1. Bi3AsTe3 in P21/m: r2SCAN+rVV10 shifted to the HSE06 gap computed absorption onset relative to the band gap 0.26 eV, photon energy hν at the 10 per micron onset of direct absorption 0.82 eV, 589 nm absorption coefficient due to k-conserving transitions 110 per μm, ideal solar cell efficiency for a 0.5 μm thick absorber with direct absorption only 7.9 %
2. rhombohedral MnSc2TiO6 in R3: r2SCAN+U elastic constant C11 312 GPa, elastic constant C12 157 GPa, elastic constant C13 108 GPa, elastic constant C33 251 GPa, elastic constant C44 71.8 GPa, elastic constant C14 14.2 GPa
3. orthorhombic LiCrN2 in Pna21: r2SCAN g(EF) 0.28 per eV per atom
4. tetragonal V2Ni9Si in P4/mmm: r2SCAN g(EF) 0.82 per eV per atom
5. monoclinic C6H10Cu2N20 in P21/c: r2SCAN+rVV10 electron density-of-states effective mass 17 m₀, conduction band effective density of states Nc at 300 K 1.7e+21 cm^-3, splitting between the lowest CB and the next like-spin CB 0.00 eV, hole effective mass 1.8 m₀, hole density-of-states effective mass 4.5 m₀, NV (300 K) 2.4e+20 cm^-3
6. rhombohedral CaLa2Al9 in R-3m: r2SCAN reflectivity at 450 nm 65 %, reflectivity at 550 nm 66 %, reflectivity at 633 nm 68 %, reflectivity at 650 nm 68 %
7. tetragonal LaZn11 in I41/amd: r2SCAN cell volume per atom 15.7 Å3/atom
8. triclinic C11H8N3NiS4 in P-1: r2SCAN+rVV10 shifted to the HSE06 gap index of refraction at 589 nm for light polarized 49° from the c-axis 0.77, index of refraction at 589 nm for light polarized 46° from the c-axis 1.26, refractive index at 589 nm in a direction 40° from the a axis 1.83
9. monoclinic Li4HfS4 in C2/m: r2SCAN average Bader charge of Li 0.89 e, average Bader charge of Hf 2.28 e, average Bader charge of S -1.46 e
10. orthorhombic Sc4S3 in Cmmm: r2SCAN ε2 at 0.5 eV excluding the intraband (Drude) term 50, ε2 at 0.75 eV excluding the intraband (Drude) term 40, ε2 at 1 eV excluding the intraband (Drude) term 34, ε2 at 1.25 eV excluding the intraband (Drude) term 26, ε2 at 1.5 eV excluding the intraband (Drude) term 18, ε2 at 2 eV excluding the intraband (Drude) term 13
11. tetragonal BiCrTiO6 in P42nm: r2SCAN + spin-orbit coupling μ_orb of Cr (spins ∥ c) -0.029 μ_B, local orbital moment on Cr for spin quantisation along the a axis -0.030 μ_B
12. hexagonal ScCuSi in P-62m: r2SCAN ε′(633 nm) 6.0, imaginary part of the relative permittivity at 633 nm 19